Simulation summary

Within hybrid DFT (HSE06), Sc3MoN4 in P2/c is found to have a calculated minimum direct band gap of 1.46 eV and a calculated band gap with SOC of 1.27 eV.
Within r2SCAN+rVV10, a neutral Te vacancy in PbDy4Te3 in Cmmm (remark: 4f moments left out) is found to have a change in total supercell magnetisation on introducing a vacancy of 0.00 μ_B.
the Sc5O6(10-1) surface in C2/m was studied in DFT (r2SCAN), where its work function Φ equals 1.80 eV.
Within DFT (r2SCAN), Au at infinite dilution in FeCo7 in Fm-3m is found to have an Au solution enthalpy of 0.97 eV, an enthalpy of solution of Au at saturation of 0.97 eV and a ΔV_rel(Au) of 6.5 Å3.